{"formula": "Ni(CO)₄ on Al/Ni-terminated NiAl(110) with 22.4 preadsorbed Ni atoms per nm²", "case": "0.94 nm² cell", "xc": "rev-vdW-DF2", "remark": "this method missed its lab check on clean surfaces; the surface itself rearranges; an adsorbed state may be short-lived; it may split as it lands", "adsorption energy (negative values indicate binding) [eV]": -2.75}
{"formula": "amorphous InGaZnO₄ with a low mass density of 4.75 g cm⁻³", "case": "O atom (bonded to 1 In, 1 Ga and 1 Zn at 1.81 to 2.13 Å), defect-free, quenched sample 1", "xc": "r2SCAN with semicore states", "remark": "such values missed their lab check; a learned potential made the glass", "electric quadrupole coupling constant C_Q of the O-17 nucleus [MHz]": 5.54}
{"formula": "AlI₃* → AlI₂* + I* on Mo(110)", "xc": "RPBE//rev-vdW-DF2", "remark": "the barrier may be too low, as DFT didn't follow the whole path; it probably has a faster way to split; no saddle, as the path falls straight to the products; a reactant or product has no intact minimum", "apparent activation energy along the proposed path, relative to the reactant in the gas phase [eV]": -2.53}
{"formula": "NiAl(110) / TaN(0001) (WC type, Ta-terminated) coincidence interface containing interstitial O", "case": "one solute atom per 1.51 nm², matched at 13:20 surface cells, rotated by 16.1°, TaN strained by 1.5% and -0.6%", "xc": "r2SCAN meta-GGA", "remark": "not checked against measurements; an idealized interface, with no sites tried inside the TaN; the host has moments that may be an artifact; the conductor would break within itself first", "interstitial-solute segregation energy to the NiAl fracture surface from bulk NiAl (negative for favorable segregation) [eV]": -2.68}
{"formula": "amorphous Ta₂O₅ (4.7 OH/nm²) after dissociative adsorption of MoCl₅ to MoCl₄* and Cl* (one surface O transferred to Mo in the relaxed product)", "case": "reaction MoOCl4* + H2 → MoHOCl3* + HCl, 1.27 nm² cell, gas at 10 Pa", "xc": "transition-state theory on r2SCAN+rVV10", "remark": "not checked against measurements; one patch of a glass that a learned potential made; the precursor's own reaction is doubtful; the reference surface relaxed to a lower form; the slab has a lower form", "log10 of the net rate per site in s⁻¹ at 150 °C, ignoring competing reactions": -10.4, "log10 of the net rate per site in s⁻¹ at 250 °C, ignoring competing reactions": -7.9, "log10 of the net rate per site in s⁻¹ at 350 °C, ignoring competing reactions": -6.2, "log10 of the net rate per site in s⁻¹ at 450 °C, ignoring competing reactions": -5.0}
{"formula": "Ca-substituted polar orthorhombic HfO₂ with Ca on 3.12% of cation sites and 1.56% of the O sites vacant to compensate it", "case": "(001) film at +2% biaxial strain, one quasi-random Hf31CaO63 cell, lowest unconstrained path found for polarization reversal in 32 formula units", "xc": "r2SCAN+rVV10", "volume per cation at the transition state [Å³]": 34.38, "calculated electronic band gap (at the transition state) [eV]": 4.21}
{"formula": "beta-Si₃N₄", "case": "Ti_Si–Hᵢ pair, charge 0, Cs symmetry", "xc": "HSE06 at r2SCAN's lattice", "H-N bond distance at the defect site [Å]": 1.028}
{"formula": "wurtzite AlN", "sg": "P63mc", "case": "Cl on N's site, charge +1, spin 1/2, about Cs symmetry", "xc": "PBEsol on HSE06 geometries", "total spin-up minus spin-down population of the Al atoms [electrons]": 0.62, "total spin-up minus spin-down population of the Cl atoms [electrons]": 0.00, "total spin-up minus spin-down population of the N atoms [electrons]": 0.38}
{"formula": "gaseous BO2", "case": "name: boron dioxide", "xc": "ωB97M-V without VV10//ωB97X-D3(BJ)", "electric dipole moment [D]": 0.01}
{"formula": "second transition state in the aqueous cleavage of the Si-N bond of Si(OH)3-NHSiH3 (a cluster model of silicon nitride) by OH⁻ with N(CH3)4⁺", "case": "3 further explicit waters, etchant at 1 mol/L, its parts already together, associative path; at this point: H transfer", "xc": "ωB97M-V/SMD//B3LYP-D4", "Si–N(leaving group) Wiberg bond index": 0.49, "IAO charge on the central Si atom [e]": 1.82, "intrinsic atomic orbital (IAO) charge of the departing nitrogen [e]": -1.05}
{"formula": "OH-terminated amorphous SiO₂ (4.1 OH nm⁻²)", "case": "reaction [C4H10O2Si]H* + HfCp(NMe2)3 → [C4H10O2Si]Hf(C5H5)(NMe2)2* + HNMe2 (HfCp(NMe2)3 = (cyclopentadienyl)tris(dimethylamido)hafnium) at a full inhibitor layer of butyltrihydroxysilane (bound by Si(nBu)(OH)3 + H* → SiC4H11O2* + H2O; 2.8 per nm²), less one molecule per cell,, 1.45 nm² cell", "xc": "r2SCAN+rVV10", "remark": "one patch of a glass that a learned potential made; the slab has a lower form", "Bader net atomic charge of the reacting O at the saddle point [e]": -1.53, "Bader net atomic charge of the reacting H at the saddle point [e]": 0.59, "Bader net atomic charge of the reacting Hf at the saddle point [e]": 2.34, "Bader net atomic charge of the reacting N at the saddle point [e]": -1.24}
{"formula": "anatase TiO₂ with 5 Ti replaced by Ge in a supercell of 8 formula units", "case": "one quasi-random cell, stress-free, space group P2, the ideal anatase cell's axes a ≤ b, single domain at 0 K and fixed strain", "xc": "r2SCAN+rVV10 with PBEsol's Born charges and ε∞", "remark": "this method missed its lab check", "ε_r along b between E = −1 and +1 MV/cm": 18.3, "induced dipole moment per unit volume along b at 1 MV/cm (dielectrically stiffer sense) [μC/cm2]": 1.53, "b-axis energy storage density (ESD) at 1 MV/cm in the stiffer sense [J/cm³]": 0.76, "b-axis polarisation at 1 MV/cm relative to zero field (softer sense) [μC/cm2]": 1.53, "dielectric energy density at 1 MV/cm applied in the more easily polarised sense of the b axis [J/cm³]": 0.77}
{"formula": "initially clean InP(110) with 0.7 adsorbed HBr molecules per nm²", "case": "1.47 nm² cell", "xc": "r2SCAN+rVV10", "back-bond scission count per cell": 0.0}
{"formula": "hexagonal Ru", "sg": "P6₃/mmc, #194", "case": "in uniaxial strain normal to (11-20), lateral lattice held", "xc": "r2SCAN meta-GGA", "remark": "past the first instability in r2SCAN", "tension-positive in-plane direct stress along [0001] at the highest stress reached [GPa]": 26.3, "in-plane normal stress component orthogonal to [0001] at the stress maximum (positive if tensile) [GPa]": 24.9, "shortest Ru–Ru bond length at peak stress among bonds present in the unstrained crystal [Å]": 2.66, "length of the longest original Ru–Ru bond at the stress maximum [Å]": 3.19}
{"formula": "(001) superlattice composed of the perovskites SrTiO₃ and BaTiO₃", "case": "1 and 3 cation planes in turn, stress-free", "xc": "DFT (PBEsol)", "remark": "not checked against measurements", "ΔE vs. 0.25 SrTiO₃ (perovskite) + 0.75 BaTiO₃ (perovskite) [meV per formula unit]": 8.5}
{"formula": "gas-phase reaction Ti(SH)⁺ → Ti + SH⁺", "xc": "ωB97M-V//ωB97X-D3(BJ)", "remark": "not checked against measurements; a ground state's spin is unsure", "ΔE of dissociation at 0 K [eV]": 6.87}
{"formula": "amorphous oxide of In and Zn in the atomic ratio 5:1", "case": "O atom (bonded to 2 In and 1 Zn; 3.02 Å from the defect) at an O vacancy holding two H (charge +2; as one H on metal and a hydroxyl; the missing O was bonded to 4 In and 1 Zn; nearest metals Zn at 2.0 Å, In at 2.3 Å, In at 2.6 Å, In at 2.7 Å and In at 2.8 Å)", "xc": "r2SCAN meta-GGA", "remark": "not checked against measurements; a learned potential made the glass; without the cell's charged background, about 0.2 eV higher per unit of positive charge; with the core hole its sign may differ", "initial-state chemical shift of the O 1s binding energy from its mean in the defect-free film [eV]": 0.08, "ΔE_B(O 1s, initial state) with respect to the same site in the defect-free cell [eV]": 0.17}
{"formula": "amorphous InGaZnO_x (In/Ga/Zn molar ratio 1/2/1)", "case": "In atom (bonded to 4 O; to 5 O without the defect; 1.78 Å from the defect) at an O vacancy (charge +2; the missing O was bonded to 1 In and 2 Ga; nearest metals In at 1.8 Å, Ga at 2.1 Å, Ga at 2.9 Å, Zn at 3.2 Å and Ga at 3.3 Å)", "xc": "r2SCAN meta-GGA", "remark": "such values missed their lab check, which had only other elements; a learned potential made the glass", "nuclear quadrupole interaction constant C_Q(¹¹⁵In) [MHz]": -367, "EFG tensor asymmetry": 0.41}
{"formula": "hydroxylated wurtzite ZnO(0001), with 5.6 bridging OH per nm², after replacing 3.7 OH per nm² by F", "case": "reaction OH(surface) + HF(g) → F(surface) + H2O(g), 1.08 nm² cell", "xc": "r2SCAN+rVV10", "remark": "not checked against measurements; the polar slab has an unscreened field", "mean energy change of the reaction on going from zero to this coverage [eV]": -0.43, "coverage-averaged reaction energy, 1.9 nm⁻² → this coverage [eV]": -0.37}
{"formula": "gas-phase abstraction Ir(MeCp)(chd) + Cl → Ir(cyclo[C(CH2)CHCHCHCH])(chd) + HCl", "case": "chd: 1,3-cyclohexadiene", "xc": "PW6B95-D3(BJ) on a saddle from the learned potential OrbMol-v2", "remark": "not checked against measurements; DFT didn't confirm this saddle", "ΔE_el(TS) vs. isolated reactants for the S = 1/2 path [kJ mol⁻¹]": -53.6}
{"formula": "c-BN", "case": "B_N center, charge -2, atom: B with 4 B at 1.58 Å, part of the defect", "xc": "r2SCAN ΔSCF", "remark": "such values missed their lab check, which had only other elements", "B 1s core-level shift relative to the perfect crystal [eV]": -10.08, "initial-state B 1s binding-energy shift with respect to the pristine crystal [eV]": -9.58, "core-hole screening component of the boron 1s XPS chemical shift vs. the defect-free crystal [eV]": -0.50}
{"formula": "alpha-Al2O3", "sg": "R-3c", "case": "H on O's site, charge +1", "xc": "HSE06 hybrid DFT", "d(H–Al) for the 2 closest Al atoms [Å]": 1.91, "force constant k of the H–Al stretch (2 nearest Al atoms) [eV/Å²]": -0.1, "hydrogen–aluminum separation for the 3rd to 4th closest neighbouring aluminum atoms [Å]": 2.16, "k_stretch(H–Al) for the 3rd–4th nearest Al [eV/Å²]": -1.3}
{"formula": "the third transition state in the aqueous cleavage of the Ge-O bond of GeF3-OGe(OH)3 (a cluster model of GeO2) by HF", "case": "3 further explicit waters, etchant at 1 mol/L, associative path; at this point: H transfer", "xc": "B3LYP-D4/C-PCM", "germanium–oxygen separation along the bond to the leaving group [Å]": 1.921, "modulus of the imaginary frequency ω_i [1/cm]": 438}
{"formula": "hexagonal GaN", "case": "Feᵢ center, charge +2, spin 2, about Cs symmetry, nucleus: Ga with 4 N at 1.85 to 2.07 Å and 1 Fe at 2.40 Å, 2.4 Å from the atom with the most spin, mean of 2 alike", "xc": "PBEsol on HSE06 geometries", "⁶⁹Ga nuclear quadrupole coupling eQV_zz/h [MHz]": -45.7, "atomic spin population (Voronoi partitioning) [electrons]": 0.004}